Relaxed structures from a DFT study of interstitial O near the interface of amorphous Al2O3 on amorphous In3GaZn2O8

They can include metastable forms and reference structures, such as a clean host or a free molecule. Learned potentials proposed many of the starting structures, and made any amorphous part.

A periodic cell (Al104Ga20In60O317Zn40, charge +2), relaxed in HSE06:
541
Lattice="11 11 0 -11 11 0 0 0 26.1985" pbc="T T T"
O -3.462 9.471 0.221
O 7.542 9.457 0.24
O 0.321 10.053 0.199
O 0.35 21.059 0.201
In -2.762 3.529 0.394
In -2.768 14.522 0.397
O -5.49 7.17 0.574
O 5.519 7.162 0.597
In 2.585 3.713 0.652
In 2.575 14.729 0.655
Zn -4.032 11.241 0.794
Zn 6.949 11.225 0.793
Zn -7.361 11.311 0.761
Zn 3.599 11.328 0.769
O -1.761 5.17 1.015
Ga -5.274 5.288 1.032
In -1.617 9.087 1.049
O -1.741 16.148 1.014
Ga -5.27 16.281 1.035
In 3.456 7.444 1.083
O 1.31 7.7 1.132
O -4.995 14.179 1.129
O 5.992 14.191 1.129
In 3.454 18.448 1.114
In -1.608 20.098 1.067
O 1.31 18.71 1.155
O 3.866 5.189 1.416
In 0.099 5.994 1.407
O 3.857 16.207 1.417
In 0.109 17.004 1.412
Zn 0.061 2.366 1.613
Zn 0.047 13.417 1.618
O -1.813 2.247 1.68
O -7.727 9.653 1.748
O 3.26 9.66 1.732
O -1.826 13.252 1.708
Zn 1.327 9.693 1.944
O -7.696 13.002 1.917
O 3.287 13.025 1.917
Zn -9.669 9.736 1.954
O 1.052 3.924 2.279
O 1.053 14.957 2.285
O -1.572 7.492 2.374
O -5.136 11.139 2.405
O 5.859 11.131 2.403
O -1.523 18.475 2.368
O -2.168 10.519 2.52
O 8.86 10.5 2.559
O -10.142 11.757 2.597
O 0.86 11.787 2.564
O -4.487 5.649 2.732
Zn -2.547 5.725 2.71
O -4.453 16.652 2.723
Zn -2.516 16.718 2.709
In -5.644 13.133 2.771
In 5.348 13.118 2.758
O 3.896 7.242 3.134
O -7.077 7.228 3.169
Zn 4.073 5.153 3.426
Zn 4.086 16.118 3.413
Zn -2.135 2.695 3.507
Ga -0.697 11.081 3.451
Ga -8.657 12.514 3.478
Ga 2.338 12.526 3.481
Zn -2.147 13.709 3.531
O 0.534 6.47 3.587
In -6.767 9.415 3.587
O 0.207 9.426 3.599
In 4.229 9.424 3.567
Ga 10.299 11.058 3.551
O 0.569 17.469 3.608
O 0.241 20.414 3.632
O 7.151 12.956 3.937
O -1.587 4.479 4.005
O -3.85 12.952 3.971
O -1.567 15.48 4.031
Ga -0.831 7.714 4.07
In -3.776 10.679 4.105
In 7.239 10.706 4.121
Ga -0.787 18.716 4.072
O -4.894 8.914 4.196
O 6.118 8.942 4.163
O -6.282 14.498 4.195
O 4.697 14.462 4.189
In 0.616 4.394 4.308
Zn 2.285 7.065 4.265
O -7.476 11.317 4.29
O 3.533 11.341 4.272
In 0.629 15.408 4.322
Zn 2.31 18.062 4.295
In -4.641 6.864 4.541
In 6.405 6.908 4.498
O -0.961 1.504 4.608
O -0.956 12.468 4.59
O 2.611 5.228 4.832
O 2.645 16.23 4.846
O 1.772 2.542 4.898
O -2.521 7.094 4.943
O 1.745 13.542 4.915
O -2.471 18.12 4.933
O -8.084 8.666 5.23
O 2.837 8.707 5.163
Zn 1.085 9.482 5.37
Zn 1.164 20.467 5.379
O -2.196 10.124 5.489
O 8.864 10.199 5.498
In 6.285 13.846 5.614
In -4.699 13.893 5.63
O -4.195 4.958 5.671
O -4.154 16.001 5.675
O -0.244 8.077 5.86
O -0.177 19.068 5.874
In -2.09 4.954 6.03
O 4.973 6.906 6.03
Zn -6.654 11.482 6.026
O -4.628 11.465 6.014
Zn 4.317 11.482 6.03
O 6.347 11.507 5.99
In -2.062 15.993 6.053
In 3.106 3.833 6.208
In 3.09 14.843 6.227
O 0.049 4.826 6.282
O -5.862 6.908 6.255
O 0.089 15.81 6.315
In -1.892 11.991 6.385
Zn 1.163 1.561 6.54
In 9.133 12.054 6.467
Zn 1.086 12.575 6.544
O -6.471 13.345 6.621
O 4.486 13.359 6.633
In -2.225 8.356 6.723
In -2.134 19.397 6.717
O -2.914 2.94 6.766
O -2.897 13.928 6.758
O -9.839 10.626 6.865
O 1.083 10.639 6.87
Zn 0.295 6.555 7.035
In 3.795 8.235 7.011
In -7.152 8.213 7.099
Zn 0.338 17.55 7.075
Zn -5.274 16.567 7.172
Zn -5.186 5.432 7.302
O -0.407 1.975 7.517
O -1.732 6.413 7.613
O 4.283 10.232 7.553
O -6.688 10.263 7.603
O -0.498 12.93 7.576
O -1.665 17.424 7.63
O 7.104 8.727 7.672
O 2.137 2.784 7.77
O 1.69 7.747 7.828
O 2.07 13.803 7.785
O -3.862 8.73 7.926
O 1.731 18.746 7.882
O 4.175 4.656 8.028
In 6.423 10.721 7.986
In -4.591 10.751 8.026
O 4.121 15.673 8.089
Ga 0.91 9.45 8.227
Ga 0.882 20.457 8.219
O -2.603 11.384 8.31
O 8.333 11.542 8.384
In -6.931 13.519 8.702
In 3.991 13.491 8.708
In -2.962 13.461 8.82
O -0.857 20.196 8.836
O -4.24 4.834 8.944
O -0.823 9.149 8.881
In 7.762 13.742 8.856
O -4.397 16.736 8.87
O 5.936 12.684 8.988
O -4.928 12.78 9.013
In 0.366 2.993 9.097
O 4.255 7.863 9.072
In 0.345 14.055 9.059
Zn -2.395 5.563 9.237
O -6.665 7.941 9.167
Zn -2.427 16.606 9.248
In 6.469 7.847 9.441
O -1.636 14.848 9.634
O -1.584 3.821 9.699
Zn 2.184 7.476 9.772
In -4.491 8.03 9.761
O 1.823 9.627 9.835
O -9.21 9.656 9.819
In 3.975 9.996 9.802
In -7.11 10.068 9.776
Zn 2.218 18.49 9.829
O 3.309 11.964 9.924
In 4.692 5.343 9.983
O 6.063 9.887 10.017
O -7.7 12.067 9.988
In 4.743 16.251 10.04
In -1.586 10.893 10.067
O -4.997 10.037 10.186
In 9.264 11.073 10.166
O -0.14 1.318 10.373
O 1.783 3.765 10.399
O -2.554 7.16 10.414
Ga -0.891 7.981 10.386
O -0.128 12.339 10.405
O -2.546 18.262 10.379
Ga -0.899 19.093 10.366
O 1.618 14.805 10.499
O 0.469 6.829 10.605
Zn -9.474 11.456 10.66
Zn 1.584 11.469 10.655
O 4.502 14.291 10.723
O -6.407 14.358 10.671
O 0.462 17.937 10.662
O -2.877 12.435 10.825
O 7.949 12.67 10.895
Zn 5.917 12.743 10.971
O 3.122 6.362 11.064
Zn -4.86 13.12 11.119
O 3.141 17.319 11.083
O -5.055 6.544 11.179
O 5.896 6.556 11.236
Ga -8.024 13.804 11.526
O -1.137 9.439 11.562
Ga 2.898 13.93 11.616
O -1.206 20.529 11.579
In -1.785 2.963 11.864
In 1.398 5.309 11.861
O -7.327 9.511 11.929
In -1.525 13.568 11.852
In 1.269 16.392 11.914
O 3.742 9.537 12.034
O -3.652 14.57 12.144
Zn -3.442 18.194 12.114
Zn -3.191 6.432 12.206
Zn -5.4 10.33 12.201
In -6.558 7.501 12.324
In 4.434 7.498 12.319
O -8.887 12.349 12.309
O 2.126 12.402 12.305
O -0.166 3.989 12.449
O -3.058 4.546 12.615
O -0.495 15.12 12.573
O -5.421 12.146 12.702
O 5.373 12.21 12.711
O 2.977 4.128 12.82
Zn 5.503 10.333 12.822
O 6.227 8.548 12.869
O -4.872 8.645 12.876
O 2.785 15.204 12.913
O -4.052 15.444 13.138
O -0.974 1.4 13.339
Ga -1.098 8.928 13.348
O -0.838 12.275 13.405
Ga -1.052 20.013 13.363
Ga 0.85 1.459 13.604
O -2.401 7.627 13.565
O -2.31 18.637 13.606
In 2.464 9.425 13.686
In -8.473 9.518 13.668
Ga 0.974 12.455 13.695
O 0.621 8.377 13.768
O 0.652 19.451 13.759
O 0.903 5.665 14.02
O 3.392 7.526 14.035
O 0.788 16.715 14.019
O 3.362 18.556 14.03
O -5.052 14.856 14.109
Al -0.06 4.228 14.171
Ga 5.905 13.024 14.246
O 5.66 14.862 14.214
Al -3.496 4.215 14.292
Al -0.098 15.25 14.273
Zn 3.768 4.434 14.427
Ga -4.782 12.418 14.373
Zn 3.858 15.496 14.39
O 7.701 13.421 14.507
O -9.612 10.994 14.588
O 1.445 10.96 14.615
O 0.948 2.903 14.739
In 7.163 8.632 14.712
In -3.911 8.724 14.683
O 6.35 10.525 14.741
O -3.145 13.295 14.673
O 0.932 13.919 14.793
O -1.565 9.896 14.875
O 9.379 9.935 14.912
Al -3.291 15.029 14.893
O -1.564 4.513 15.04
Al 0.744 7.08 14.972
Al 0.805 18.144 14.953
O -4.502 10.693 15.071
In 9.141 12.107 15.242
O -1.544 15.478 15.327
O -3.747 5.677 15.371
In -1.636 11.996 15.373
O -3.692 16.628 15.611
O -7.893 9.42 15.745
O 3.116 9.374 15.754
O 4.081 5.772 15.878
O -0.792 7.248 15.884
Al 3.64 7.632 15.872
Al -7.341 7.668 15.878
O 4.068 16.795 15.906
O -0.697 18.323 15.9
Al -2.062 5.989 15.951
O -5.378 7.727 15.991
O 5.668 7.693 15.999
O 5.254 12.593 15.979
O -5.621 12.691 16.058
O 3.051 3.566 16.226
O 1.933 6.876 16.228
Al -2.111 17.305 16.235
O 1.956 17.91 16.227
Al 1.894 10.523 16.323
Al -9.124 10.565 16.294
O 3.029 14.559 16.317
Al -5.227 5.877 16.412
Al -1.23 8.946 16.372
Al 6.147 11.104 16.374
Al -1.152 19.995 16.374
Al 1.196 2.649 16.497
Al 5.735 5.902 16.502
Al 1.294 13.684 16.589
O -0.619 2.091 16.685
Al 2.352 5.194 16.717
O 8.183 8.219 16.686
O -2.919 8.454 16.674
Al 2.41 16.237 16.725
Al -4.694 11.278 16.831
O 7.855 11.361 16.843
O -0.51 13.12 16.806
O 0.315 9.734 16.939
O -8.941 12.188 16.907
O 2.122 12.159 16.893
O 0.668 4.325 17.032
O -2.875 11.387 16.976
Al -6.453 13.926 17.015
Al 4.546 13.891 16.998
O 0.692 15.403 17.009
O 0.336 20.78 16.969
O 5.734 15.196 17.233
Al -1.109 14.783 17.296
O -5.261 15.236 17.282
Al -1.235 3.601 17.403
O 5.53 9.832 17.429
O -2.118 5.174 17.53
Al -4.461 8.261 17.546
Al 6.555 8.269 17.56
O -5.449 9.857 17.578
O -2.845 14.1 17.611
O -2.013 16.369 17.732
O 8.033 13.89 17.827
O 3.862 7.738 17.876
O -7.154 7.764 17.899
O -4.385 6.399 17.981
Al -3.737 4.468 18.113
Al -3.694 15.582 18.137
O -4.395 17.441 18.058
O -8.384 10.304 18.238
O 2.606 10.263 18.221
Al -2.91 12.5 18.323
Al -6.92 9.402 18.402
Al 4.093 9.397 18.356
Al 7.919 12.246 18.377
O 2.551 5.313 18.46
O 4.219 13.057 18.491
O -6.926 13.189 18.499
O 2.567 16.337 18.477
Al 0.836 9.648 18.683
O -4.586 12.1 18.673
Al -8.478 12.19 18.746
Al 2.56 12.157 18.73
Al 0.866 20.675 18.709
O 1.39 2.609 18.839
O 1.474 13.637 18.767
Al 2.695 6.974 18.968
Al 2.707 17.988 19.001
Al 1.106 4.397 19.112
O -0.744 14.582 19.145
Al 1.129 15.425 19.131
O -0.826 3.523 19.188
O 1.319 8.024 19.164
O 6.461 11.633 19.174
O 1.353 19.065 19.216
O -4.197 8.477 19.308
O 6.855 8.586 19.284
O -0.85 9.148 19.27
O -0.84 20.139 19.265
O 0.04 5.784 19.447
O 9.329 11.913 19.388
O 0.787 11.264 19.518
O -1.681 12.037 19.486
Al -0.083 12.933 19.506
O 0.094 16.833 19.496
Al -0.13 1.892 19.573
O -10.205 11.254 19.59
Al -3.8 6.754 19.723
Al -3.77 17.864 19.781
O -3.511 4.771 19.873
Al -0.354 7.472 19.913
Al -5.891 12.638 19.866
O -3.487 15.777 19.896
Al -1.54 16.114 19.913
Al -1.563 5.065 19.96
O -2.081 6.825 20.037
Al 5.073 12.573 20
Al -0.322 18.504 19.95
O 4.522 9.382 20.139
O -2.061 17.876 20.093
O -6.501 9.309 20.205
Al -1.538 10.425 20.246
Al 6.363 10.033 20.314
Al 9.468 10.382 20.278
Al -4.668 9.768 20.449
O -7.607 11.904 20.381
O 3.339 11.903 20.414
O 3.422 6.805 20.561
O 3.415 17.779 20.601
O 1.821 4.35 20.919
O -5.085 6.387 20.919
O 5.923 6.427 20.905
O 1.838 15.325 20.92
O -3.038 10.155 21.03
O -5.09 13.873 20.962
O 5.916 13.852 20.997
O 7.959 10.257 21.083
O -5.293 11.385 21.135
O 0.463 12.943 21.245
O 0.413 1.939 21.304
Al 4.809 7.797 21.313
Al -4.872 15.664 21.333
Al -6.215 7.719 21.396
Al -7.25 10.504 21.426
Al 0.941 11.229 21.436
O 5.551 11.393 21.394
Al 6.116 15.638 21.362
O 2.046 9.849 21.523
Al 3.769 10.496 21.487
Al -10.076 11.226 21.503
O -1.16 4.651 21.633
O 0.132 7.456 21.624
O -8.946 9.86 21.551
O -1.16 15.68 21.605
Al 2.933 5.526 21.663
O -0.611 10.462 21.722
Al 2.918 16.5 21.689
O 0.131 18.491 21.664
O 10.392 10.423 21.755
O -4.839 8.78 22.022
O 6.151 8.825 21.959
Al 1.356 3.13 22.103
Al 1.356 14.119 22.108
O 4.351 4.597 22.212
O 4.337 15.574 22.241
Al -4.472 12.688 22.255
Al 6.513 12.687 22.332
Al 1.675 8.184 22.386
Al 1.678 19.186 22.417
Al 0.095 5.781 22.525
Al 0.081 16.789 22.518
O -7.426 8.3 22.624
O 3.598 8.318 22.578
Al -3.42 9.597 22.669
Al 7.527 9.605 22.663
O -2.825 13.324 22.67
O 8.167 13.314 22.712
O -3.825 4.86 22.849
O 1.867 6.339 22.808
O -3.832 15.877 22.835
O 1.848 17.321 22.819
Al -2.172 4.134 22.996
O -8.249 13.437 22.996
O 2.731 13.424 23.031
Al -2.178 15.153 22.961
O -6.966 10.982 23.187
O 0.629 4.078 23.35
O 3.95 10.929 23.291
O 0.606 15.066 23.339
Al -0.545 10.043 23.418
O 0.988 11.43 23.417
O -9.971 11.451 23.42
Al -0.599 20.984 23.441
O -2.013 8.929 23.473
O -4.014 11.098 23.485
Al -6.855 14.399 23.499
Al 4.123 14.387 23.533
O -2.065 19.903 23.475
O 6.993 11.097 23.559
O -1.234 5.899 23.742
O -5.419 13.376 23.651
O 5.565 13.381 23.699
O -1.234 16.894 23.749
Al -8.325 11.866 23.841
O 0.728 8.831 23.854
Al 2.616 11.859 23.879
O 0.726 19.843 23.878
O -6.001 6.485 24.006
O 4.973 6.464 24.052
Al -4.473 5.785 24.231
Al -6.899 7.919 24.242
Al 4.102 7.922 24.208
Al -4.491 16.772 24.232
Al -5.592 10.823 24.313
Al 5.382 10.811 24.339
Al 8.574 12.547 24.276
Al -2.415 12.594 24.25
Al -1.784 7.396 24.404
Al -1.803 18.38 24.419
O -1.642 3.356 24.617
O 9.836 11.327 24.558
O -1.184 11.351 24.556
O -1.668 14.377 24.593
O -3.483 7.15 24.821
O -5.669 9.128 24.813
O 5.345 9.108 24.81
O -3.491 18.118 24.847
Al 0.093 3.806 24.98
Al 0.063 14.837 24.973
Al 0.564 0.572 25.328
O 2.778 8.041 25.342
O -6.996 14.369 25.284
O 3.996 14.382 25.311
Al 0.506 11.597 25.369
O 2.775 19.022 25.366
O -8.612 11.547 25.509
O -4.424 4.652 25.587
Al 0.982 8.403 25.612
O 2.319 11.601 25.552
O -3.541 12.798 25.617
O 7.45 12.794 25.639
Al -5.319 13.573 25.566
Al 5.668 13.56 25.592
O -4.438 15.621 25.575
Al 0.984 19.407 25.635
O -0.766 7.764 25.779
Al -4.503 8.228 25.807
Al 6.499 8.214 25.819
O -5.808 11.761 25.803
O 5.168 11.755 25.828
O -0.773 18.777 25.781
O 0.502 2.286 25.852
O 0.43 13.316 25.86
O 1.021 4.908 25.991
O 1.018 15.921 25.983
